First-principles data

amorphous HfO2 with 6.7×10¹⁴ OH/cm², reaction Hf(NEtMe)4 → HfC12H32N4(H)* (in which the surface's O-H bond parts, with what it took from the surface in brackets; Hf(NEtMe)4 = tetrakis(ethylmethylamido)hafnium), 1.19 nm² cell by r2SCAN+rVV10 (remark: one patch of a glass that a learned potential made) → Bader partial charge on the reacting O atom in the transition-state structure -1.34 e, Bader partial charge on the reacting H atom in the transition-state structure 0.57 e, Bader partial charge on the reacting Hf atom in the transition-state structure 2.45 e, Bader partial charge on the reacting N atom in the transition-state structure -1.23 e